Crystal; Space group; System; Method; Remark; Result
MgCd7Te8; Cm; Cl substituting for Te (site 3 of 8), 1 in 24; MACE-MPA-0 (machine-learned potential); -; substitution energy -0.14 eV
Ni3Pt5Co2; C2/m; -; GGA-PBEsol; -; bulk modulus 253 GPa
ScLa4; -; thin film exposing the (110) face, about 8 Å thick ({100} on the underlying cubic axes), with Lu for the outermost La; HISS; -; work function 2.80 eV
(100)-oriented SnCdNa2S4 surface; I-4; 6.4 Å film; GGA-PBEsol; -; "mean distance to the nearest neighbour 2.474 Å; distance between the film's outermost nuclei 6.079 Å; shortest distance between two atoms 2.337 Å"
(001)-oriented AlCaF6 surface; Fm-3m; 12.1 Å film; r²SCAN; -; density of states within about 0.2 eV of the Fermi level 1.537 states/eV per atom
Mn3CrS6; R-3; titanium on the manganese site (site 2 of 2), 1 in 9; GGA-PBEsol; -; "density of states within about 0.4 eV of the Fermi level 0.598 states/eV per atom; spin polarisation near the Fermi level -11.82 %; net spin moment of the cell 12.67 μB; largest spin moment on one atom 2.329 μB"
(110)-oriented CoY3Te surface; P2_1/m; 10.4 Å film; LDA; -; calculated band gap 0.00 eV
CoRuHfSc; P4mm; -; GGA-PBEsol; -; lowest optical phonon at the zone centre (negative if imaginary) 109.0 cm⁻¹
Al6InSb7; R3m; mercury on the indium site, 1 in 4; r²SCAN; doubtful: the moment doesn't fit the electron count, so bands are partly filled on this k-mesh; "net spin moment of the cell 0.556 μB; largest spin moment on one atom 0.076 μB"
Ga2AuPdCa; -; thin film exposing the (100) face, about 8 Å thick (on the ordered crystal's own axes); r²SCAN; -; calculated band gap 0.00 eV
GaZn3Ba; I4mm; neutral gallium vacancy, 25-atom cell, from the pure elements; HSE; doubtful: it includes the strain energy of another functional's geometry; formation energy 1.09 eV
PdPtTeSe3; Pc; neutral selenium vacancy (site 1 of 3), 24-atom cell, from the pure elements; GGA-PBEsol; -; formation energy 2.01 eV